Relaxed structures from a DFT study of HCHO adsorbed on Mo(110) precovered with 8.9 Cl per nm²

They can include metastable forms and reference structures, such as a clean host or a free molecule. Learned potentials proposed many of the starting structures, and made any amorphous part.

A slab (CCl10H2Mo64O), relaxed in rev-vdW-DF2 with the first 32 atoms held:
78
Lattice="10.9074 0 0 -3.6358 10.2836 0 0 0 22.5" pbc="T T F"
Mo 0 0 6
Mo 2.727 0 6
Mo 5.454 0 6
Mo 8.181 0 6
Mo -0.909 2.571 6
Mo 1.818 2.571 6
Mo 4.545 2.571 6
Mo 7.272 2.571 6
Mo -1.818 5.142 6
Mo 0.909 5.142 6
Mo 3.636 5.142 6
Mo 6.363 5.142 6
Mo -2.727 7.713 6
Mo 0 7.713 6
Mo 2.727 7.713 6
Mo 5.454 7.713 6
Mo 0.909 1.285 8.226
Mo 3.636 1.285 8.226
Mo 6.363 1.285 8.226
Mo 9.089 1.285 8.226
Mo 0 3.856 8.226
Mo 2.727 3.856 8.226
Mo 5.454 3.856 8.226
Mo 8.181 3.856 8.226
Mo -0.909 6.427 8.226
Mo 1.818 6.427 8.226
Mo 4.545 6.427 8.226
Mo 7.272 6.427 8.226
Mo -1.818 8.998 8.226
Mo 0.909 8.998 8.226
Mo 3.636 8.998 8.226
Mo 6.363 8.998 8.226
Mo 5.448 0.003 10.389
Mo 8.176 0.003 10.442
Mo -0.901 2.58 10.44
Mo 7.267 2.576 10.389
Mo 0.91 5.141 10.407
Mo 9.084 5.148 10.392
Mo -0.008 7.715 10.391
Mo 2.72 7.702 10.44
Mo 1.833 2.536 10.486
Mo 4.544 2.571 10.496
Mo 3.674 5.14 10.485
Mo 6.364 5.144 10.503
Mo 5.471 7.708 10.537
Mo 8.179 7.714 10.524
Mo -3.625 10.269 10.537
Mo -0.911 10.282 10.502
Mo 6.372 1.282 12.501
Mo 8.135 3.836 12.511
Mo -0.844 6.382 12.525
Mo 0.911 9.046 12.509
Mo 0.89 1.314 12.642
Mo 0.017 3.84 12.6
Mo 2.67 3.897 12.614
Mo 1.839 6.415 12.601
Mo 4.511 6.437 12.642
Mo 9.105 1.284 12.68
Mo 3.64 8.986 12.681
Mo 6.336 9.017 12.65
Mo 3.676 1.25 12.836
Mo 5.501 3.834 12.838
Mo 7.331 6.368 12.82
Mo -1.742 8.962 12.82
O 3.881 3.041 14.108
Cl 5.228 0.189 14.548
Cl 8.923 5.255 14.507
Cl -0.164 7.834 14.51
Cl -0.391 2.373 14.601
Cl 7.014 2.722 14.551
Cl 3.084 7.29 14.603
Cl 7.55 8.159 14.632
Cl 4.994 9.966 14.604
Cl 2.096 0.507 14.664
Cl 5.675 5.57 14.664
C 2.843 3.773 14.775
H 2.192 3.106 15.348
H 3.254 4.611 15.347

A slab (CCl10H2Mo64O), relaxed in rev-vdW-DF2 with the first 32 atoms held:
78
Lattice="10.9074 0 0 -3.6358 10.2836 0 0 0 22.5" pbc="T T F"
Mo 0 0 6
Mo 2.727 0 6
Mo 5.454 0 6
Mo 8.181 0 6
Mo -0.909 2.571 6
Mo 1.818 2.571 6
Mo 4.545 2.571 6
Mo 7.272 2.571 6
Mo -1.818 5.142 6
Mo 0.909 5.142 6
Mo 3.636 5.142 6
Mo 6.363 5.142 6
Mo -2.727 7.713 6
Mo 0 7.713 6
Mo 2.727 7.713 6
Mo 5.454 7.713 6
Mo 0.909 1.285 8.226
Mo 3.636 1.285 8.226
Mo 6.363 1.285 8.226
Mo 9.089 1.285 8.226
Mo 0 3.856 8.226
Mo 2.727 3.856 8.226
Mo 5.454 3.856 8.226
Mo 8.181 3.856 8.226
Mo -0.909 6.427 8.226
Mo 1.818 6.427 8.226
Mo 4.545 6.427 8.226
Mo 7.272 6.427 8.226
Mo -1.818 8.998 8.226
Mo 0.909 8.998 8.226
Mo 3.636 8.998 8.226
Mo 6.363 8.998 8.226
Mo 4.537 2.569 10.347
Mo -2.716 7.712 10.341
Mo 7.266 2.575 10.432
Mo -1.81 5.129 10.439
Mo 6.383 5.123 10.401
Mo 2.716 0.003 10.458
Mo 8.182 -0.001 10.504
Mo 1.791 2.592 10.514
Mo 9.976 2.566 10.518
Mo 0.901 5.144 10.5
Mo 3.632 5.15 10.475
Mo 0.007 7.727 10.465
Mo 2.709 7.73 10.548
Mo 5.45 7.713 10.468
Mo 1.809 10.274 10.461
Mo 7.253 10.277 10.515
Mo 5.315 3.701 12.522
Mo 7.358 6.631 12.505
Mo -1.949 8.878 12.531
Mo 6.344 1.221 12.591
Mo 3.671 1.465 12.551
Mo -0.881 6.417 12.602
Mo 4.647 6.37 12.578
Mo 9.022 1.336 12.653
Mo 2.658 3.908 12.709
Mo 8.107 3.966 12.682
Mo 1.88 6.487 12.676
Mo 0.893 1.324 12.791
Mo 0.009 3.861 12.802
Mo 3.717 8.943 12.765
Mo 0.785 9.117 12.783
Mo 6.232 9.082 12.819
Cl 6.253 5.215 14.259
Cl 2.672 0.024 14.379
O 1.373 4.197 14.378
Cl 7.676 2.292 14.569
Cl 4.089 2.964 14.619
Cl -1.429 4.853 14.629
Cl 3.54 7.078 14.629
Cl 0.444 7.345 14.563
Cl 7.675 7.952 14.603
Cl 2.363 9.971 14.607
Cl 10.182 0.461 14.666
C 0.912 2.904 14.691
H 1.721 2.264 15.066
H 0.087 2.934 15.417

A slab (CCl10H2Mo64O), relaxed in rev-vdW-DF2 with the first 32 atoms held:
78
Lattice="10.9074 0 0 -3.6358 10.2836 0 0 0 22.5" pbc="T T F"
Mo 0 0 6
Mo 2.727 0 6
Mo 5.454 0 6
Mo 8.181 0 6
Mo -0.909 2.571 6
Mo 1.818 2.571 6
Mo 4.545 2.571 6
Mo 7.272 2.571 6
Mo -1.818 5.142 6
Mo 0.909 5.142 6
Mo 3.636 5.142 6
Mo 6.363 5.142 6
Mo -2.727 7.713 6
Mo 0 7.713 6
Mo 2.727 7.713 6
Mo 5.454 7.713 6
Mo 0.909 1.285 8.226
Mo 3.636 1.285 8.226
Mo 6.363 1.285 8.226
Mo 9.089 1.285 8.226
Mo 0 3.856 8.226
Mo 2.727 3.856 8.226
Mo 5.454 3.856 8.226
Mo 8.181 3.856 8.226
Mo -0.909 6.427 8.226
Mo 1.818 6.427 8.226
Mo 4.545 6.427 8.226
Mo 7.272 6.427 8.226
Mo -1.818 8.998 8.226
Mo 0.909 8.998 8.226
Mo 3.636 8.998 8.226
Mo 6.363 8.998 8.226
Mo 8.171 0 10.378
Mo 10.895 0.019 10.43
Mo 7.299 2.545 10.425
Mo -0.901 2.569 10.434
Mo 1.811 2.585 10.439
Mo 0.913 5.17 10.367
Mo 2.71 0.002 10.543
Mo 5.434 0.005 10.498
Mo 4.561 2.557 10.493
Mo -1.814 5.134 10.489
Mo 6.369 5.143 10.496
Mo 3.637 5.159 10.451
Mo -2.711 7.702 10.536
Mo -0.013 7.713 10.52
Mo 2.734 7.715 10.456
Mo 5.455 7.708 10.452
Mo 0.142 4.015 12.498
Mo 3.631 9.028 12.486
Mo 8.939 1.152 12.558
Mo 3.574 1.322 12.62
Mo 5.601 3.747 12.593
Mo 2.783 3.868 12.586
Mo 7.244 6.413 12.629
Mo 6.333 9.01 12.61
Mo 0.779 1.338 12.734
Mo 8.214 3.848 12.66
Mo 1.783 6.372 12.657
Mo -1.887 9.043 12.66
Mo 6.309 1.335 12.79
Mo 4.454 6.361 12.805
Mo -0.908 6.485 12.842
Mo 1.009 8.926 12.838
Cl -0.933 2.669 14.278
O 2.994 6.805 14.28
C 2.579 8.149 14.398
Cl 5.919 7.419 14.541
Cl 4.776 0.52 14.603
Cl 2.273 2.297 14.564
Cl 4.559 4.51 14.629
Cl 0.556 5.358 14.618
Cl 8.287 5.383 14.644
Cl -0.666 8.213 14.648
H 3.489 8.772 14.633
Cl -3.21 9.976 14.621
Cl 7.792 0.767 14.761
H 1.959 8.262 15.303

A slab (CCl10H2Mo64O), relaxed in rev-vdW-DF2 with the first 32 atoms held:
78
Lattice="10.9074 0 0 -3.6358 10.2836 0 0 0 22.5" pbc="T T F"
Mo 0 0 6
Mo 2.727 0 6
Mo 5.454 0 6
Mo 8.181 0 6
Mo -0.909 2.571 6
Mo 1.818 2.571 6
Mo 4.545 2.571 6
Mo 7.272 2.571 6
Mo -1.818 5.142 6
Mo 0.909 5.142 6
Mo 3.636 5.142 6
Mo 6.363 5.142 6
Mo -2.727 7.713 6
Mo 0 7.713 6
Mo 2.727 7.713 6
Mo 5.454 7.713 6
Mo 0.909 1.285 8.226
Mo 3.636 1.285 8.226
Mo 6.363 1.285 8.226
Mo 9.089 1.285 8.226
Mo 0 3.856 8.226
Mo 2.727 3.856 8.226
Mo 5.454 3.856 8.226
Mo 8.181 3.856 8.226
Mo -0.909 6.427 8.226
Mo 1.818 6.427 8.226
Mo 4.545 6.427 8.226
Mo 7.272 6.427 8.226
Mo -1.818 8.998 8.226
Mo 0.909 8.998 8.226
Mo 3.636 8.998 8.226
Mo 6.363 8.998 8.226
Mo 4.547 2.562 10.385
Mo 3.648 5.145 10.438
Mo 6.366 5.144 10.411
Mo -2.707 7.704 10.382
Mo 5.46 7.719 10.428
Mo -3.615 10.278 10.392
Mo -0.916 10.282 10.43
Mo 8.141 0.024 10.5
Mo 1.816 2.563 10.453
Mo 7.259 2.579 10.492
Mo 9.982 2.593 10.496
Mo 9.085 5.139 10.505
Mo 0.898 5.153 10.53
Mo -0.002 7.708 10.496
Mo 2.721 7.716 10.54
Mo 1.811 10.28 10.509
Mo 3.722 1.326 12.535
Mo 5.421 3.805 12.513
Mo 7.312 6.459 12.499
Mo 9.205 1.222 12.567
Mo 0.018 3.829 12.621
Mo 1.861 6.41 12.644
Mo -1.917 8.966 12.585
Mo 3.653 8.99 12.638
Mo 6.292 9.015 12.555
Mo 0.864 1.255 12.689
Mo 2.725 3.876 12.651
Mo 4.589 6.427 12.726
Mo 8.105 3.865 12.806
Mo -0.906 6.501 12.798
Mo 0.743 9.08 12.817
Mo 6.362 1.339 12.861
O -2.092 10.253 14.196
C -0.685 10.202 14.427
Cl 6.524 5.041 14.469
Cl 8.129 1.961 14.628
Cl 4.895 2.473 14.621
Cl 1.319 2.852 14.567
Cl -1.178 4.657 14.603
Cl 3.202 5.479 14.612
Cl 0.666 7.259 14.636
Cl -2.462 7.48 14.564
Cl 5.114 8.209 14.599
Cl 2.414 9.807 14.617
H 3.261 0.902 14.822
H -0.479 9.486 15.24

A slab (CCl10H2Mo64O), relaxed in rev-vdW-DF2 with the first 32 atoms held:
78
Lattice="10.9074 0 0 -3.6358 10.2836 0 0 0 22.5" pbc="T T F"
Mo 0 0 6
Mo 2.727 0 6
Mo 5.454 0 6
Mo 8.181 0 6
Mo -0.909 2.571 6
Mo 1.818 2.571 6
Mo 4.545 2.571 6
Mo 7.272 2.571 6
Mo -1.818 5.142 6
Mo 0.909 5.142 6
Mo 3.636 5.142 6
Mo 6.363 5.142 6
Mo -2.727 7.713 6
Mo 0 7.713 6
Mo 2.727 7.713 6
Mo 5.454 7.713 6
Mo 0.909 1.285 8.226
Mo 3.636 1.285 8.226
Mo 6.363 1.285 8.226
Mo 9.089 1.285 8.226
Mo 0 3.856 8.226
Mo 2.727 3.856 8.226
Mo 5.454 3.856 8.226
Mo 8.181 3.856 8.226
Mo -0.909 6.427 8.226
Mo 1.818 6.427 8.226
Mo 4.545 6.427 8.226
Mo 7.272 6.427 8.226
Mo -1.818 8.998 8.226
Mo 0.909 8.998 8.226
Mo 3.636 8.998 8.226
Mo 6.363 8.998 8.226
Mo 7.275 2.564 10.331
Mo -0.005 7.724 10.347
Mo 5.446 0.006 10.433
Mo 8.154 0.001 10.447
Mo -1.812 5.138 10.426
Mo 0.9 5.142 10.439
Mo -2.71 7.71 10.438
Mo 2.704 0.026 10.518
Mo 10.901 0 10.491
Mo -0.901 2.562 10.471
Mo 1.812 2.602 10.522
Mo 4.547 2.58 10.515
Mo 6.368 5.145 10.499
Mo 2.715 7.727 10.455
Mo 5.431 7.716 10.506
Mo 3.666 5.127 10.563
Mo 6.414 1.488 12.529
Mo 8.02 3.711 12.501
Mo -0.859 6.612 12.519
Mo 0.744 8.916 12.538
Mo 6.408 8.914 12.549
Mo 9.073 1.262 12.608
Mo 1.808 6.431 12.599
Mo 3.634 1.318 12.726
Mo -0.105 3.915 12.715
Mo 2.673 3.883 12.688
Mo 7.266 6.404 12.669
Mo 4.521 6.466 12.66
Mo -1.898 9.041 12.736
Mo 3.539 9.094 12.735
Mo 0.926 1.272 12.82
Mo 5.372 3.967 13.005
Cl 5.457 0.021 14.345
Cl 8.986 5.226 14.278
O -2.588 10.171 14.403
Cl 5.223 9.764 14.537
Cl -0.541 2.284 14.604
Cl 6.978 2.807 14.628
Cl 1.319 4.849 14.603
Cl 3.148 7.372 14.57
Cl -0.516 8.029 14.622
C 2.062 0.797 14.704
Cl 5.87 5.86 14.696
Cl 3.872 3.087 14.765
H 3.007 0.307 14.976
H 1.763 1.522 15.475

A slab (Cl10Mo64), relaxed in rev-vdW-DF2 with the first 32 atoms held:
74
Lattice="10.9074 0 0 -3.6358 10.2836 0 0 0 22.5" pbc="T T F"
Mo 0 0 6
Mo 2.727 0 6
Mo 5.454 0 6
Mo 8.181 0 6
Mo -0.909 2.571 6
Mo 1.818 2.571 6
Mo 4.545 2.571 6
Mo 7.272 2.571 6
Mo -1.818 5.142 6
Mo 0.909 5.142 6
Mo 3.636 5.142 6
Mo 6.363 5.142 6
Mo -2.727 7.713 6
Mo 0 7.713 6
Mo 2.727 7.713 6
Mo 5.454 7.713 6
Mo 0.909 1.285 8.226
Mo 3.636 1.285 8.226
Mo 6.363 1.285 8.226
Mo 9.089 1.285 8.226
Mo 0 3.856 8.226
Mo 2.727 3.856 8.226
Mo 5.454 3.856 8.226
Mo 8.181 3.856 8.226
Mo -0.909 6.427 8.226
Mo 1.818 6.427 8.226
Mo 4.545 6.427 8.226
Mo 7.272 6.427 8.226
Mo -1.818 8.998 8.226
Mo 0.909 8.998 8.226
Mo 3.636 8.998 8.226
Mo 6.363 8.998 8.226
Mo 8.175 0.004 10.443
Mo -0.904 2.585 10.428
Mo 4.569 2.554 10.448
Mo 7.276 2.576 10.397
Mo 0.903 5.146 10.403
Mo 9.081 5.152 10.411
Mo -0.013 7.717 10.409
Mo 2.715 7.704 10.428
Mo 1.815 10.278 10.399
Mo 2.73 0.004 10.519
Mo 1.843 2.56 10.493
Mo 3.654 5.122 10.493
Mo 6.359 5.138 10.519
Mo 5.468 7.702 10.534
Mo 8.179 7.714 10.526
Mo -3.62 10.274 10.535
Mo 6.34 1.306 12.511
Mo 8.198 3.842 12.519
Mo 0.924 8.98 12.519
Mo 0.887 1.334 12.644
Mo 0.049 3.844 12.592
Mo 2.769 3.827 12.568
Mo -0.838 6.38 12.57
Mo 1.846 6.384 12.592
Mo 4.491 6.433 12.644
Mo 9.117 1.295 12.665
Mo 3.635 8.971 12.667
Mo 6.329 9.022 12.65
Mo 3.648 1.286 12.75
Mo 5.456 3.847 12.752
Mo 7.334 6.406 12.854
Mo -1.778 8.947 12.856
Cl 5.178 0.248 14.512
Cl 6.936 2.752 14.52
Cl 8.871 5.285 14.542
Cl -0.211 7.872 14.547
Cl 2.126 0.564 14.621
Cl -0.364 2.413 14.605
Cl 5.63 5.525 14.621
Cl 3.056 7.252 14.605
Cl 4.96 9.991 14.585
Cl 7.515 8.183 14.659
